DFT results

Calculations on the point defect Mo$_{Si}$ in zinc silicate-II (1 in 6) with SCAN+rVV10 yield a calculated maximum bandgap in the neighbourhood of the Fermi energy of 2.853 eV and a calculated HOMO-LUMO gap of 0.069 eV. In experiments on undoped Zn2SiO4 (willemite, R-3), the band gap is 5.4 eV.